Calculated properties

[r²SCAN] RuMnAs (P-62m, No. 189): crystallographic density Dx = 8.66 g/cm³, decomposition energy (negative if stable) = -83 meV atom⁻¹, atomization energy per atom = 4.52 eV/atom, N(EF) = 0.20 per eV per atom
[r2SCAN+rVV10] VPa2O6 (C2/c, No. 15): crystallographic density Dx = 9.12 g/cm³, decomposition energy (negative if stable) = -15 meV atom⁻¹, atomization energy per atom = 7.56 eV/atom